First-principles data

InMnI3, (110) film, about 8 Å thick (on the ordered crystal's own axes), with Cl for the outermost I by PBEsol → electron affinity 4.4 eV
Cs4RbCuSb2 [R-3m], (10-10) face, 9.1 Å thick by HSE06 → electron affinity 1.4 eV
Cs3AuGe4 [Pmmn], (100) face, 14.2 Å thick by r²SCAN+D3(BJ) → electron affinity 1.7 eV
SrOsO3 [C2/m], (001) surface, 16.4 Å film by LDA → electron affinity 4.0 eV